First-principles data

A-type lanthanum sesquioxide, C$_{O}$ center, charge -1, spin 1/2, on the O site with 6 La at a mean 2.73 Å, about D3d symmetry, nucleus: O with 4 La at 2.35 to 2.48 Å, 4.6 Å from the atom with the most spin, mean of 6 alike | r²SCAN on HSE06 geometries | eQV_zz/h at the ¹⁷O nucleus -0.52 MHz | N↑ − N↓ in the atom's Voronoi cell -0.001 electrons
gaseous V(OH), name: hydroxovanadium | ωB97M-V//ωB97X-D3(BJ) | V 4s contribution to the orbital occupied by the extra electron at the optimized anion geometry 77 % | fraction of the relaxed anion's excess-electron orbital outside the occupied free-atom shells 18 % | RMS radius of the excess-electron orbital in the relaxed anion 2.7 Å
carbon in Fd-3m, cubic, Fe$_{C}$ center, net spin 1 μB at charge +1 and 0 μB at charge 0 | DD-r²SCAN | mass-weighted lattice relaxation ΔQ between the +1 and 0 charge states 0.20 amu^½ Å | largest atomic displacement between the +1 and 0 charge states 0.02 Å
the gas-phase reaction ZnMe(OiPr) → ZnMe + OiPr | ωB97M(2)//PBE0-D3(BJ) (remark: not checked against measurements) | bond dissociation enthalpy (BDE) at 298 K 381.3 kJ/mol
isolated neutral Se–Xe atom pair, lowest electronic state found, spin-unrestricted | scalar-relativistic r²SCAN (remark: spin-contaminated, so the true ground state's may differ) | net number of unpaired electrons at 0.45 Å 0.00
polar orthorhombic (space group No. 29) ZrO$_{2}$ co-substituted with Y (6.25% of cation sites) and Ti (3.12% of cation sites) plus compensating O-site vacancies (1.56% of O sites), stress-free, one quasi-random Zr29Y2TiO63 cell | HSE06 (remark: not checked against measurements) | a lattice parameter 5.271 Å | b 5.079 Å | cell length c 5.106 Å
hydroxylated α-cristobalite SiO$_{2}$(101) with 4.9 single silanols per nm², reaction O-AlMeCl* + NH3 → O-AlCl(NH2)* + CH4 (co-reactant's ligand exchange; following O-H* + AlMe2Cl → O-AlMeCl* + CH4; the grafted Al is bonded to one O and one OH of the surface), 1.63 nm² cell | r²SCAN+rVV10 (remark: not checked against measurements) | pre-reaction adsorption energy, negative when bound -1.26 eV | E$_{rxn}$ (separated products vs. separated reactants) -0.89 eV | energy of reaction from isolated reactants to isolated products, at the best site identified -1.11 eV | reaction energy ΔE, separated reactants → adsorbed products (before desorption) -1.06 eV | E$_{des}$ of the gaseous product 0.17 eV
the reaction AlH(Me-amd)* → Al(Me-amd)* + H* on Al/Sc-terminated Al3Sc(111), Me-amd: N,N'-dimethylacetamidinate | harmonic transition-state theory on r²SCAN+rVV10//rev-vdW-DF2 (remark: the same calculation in rev-vdW-DF2 missed its lab check on barriers) | base-10 logarithm of the forward reaction rate constant in s⁻¹ at 200 °C 7.5 | base-10 logarithm of the forward reaction rate constant in s⁻¹ at 300 °C 8.6 | base-10 logarithm of the forward reaction rate constant in s⁻¹ at 400 °C 9.3 | base-10 logarithm of the per-site reverse rate constant in s⁻¹ at 300 °C and unit coverages 9.4